formula & symmetry & method & DOS near E_F (about ±0.2 eV) [states/eV per atom] \\
\hline
W3Pt2 & P63/mmc & HSE06 hybrid DFT & 0.907 \\